At the r2SCAN meta-GGA level, an O atom (bonded to 1 In and 3 Zn at 1.92 to 2.17 Å) in low-density amorphous InGaZnO4 (5.24 g/cm³) (defect-free, melt-quenched sample 5) (remark: such values missed their lab check; a learned potential made the glass) shows a NQCC C_Q for ¹⁷O of -2.18 MHz and an EFG tensor asymmetry of 0.53.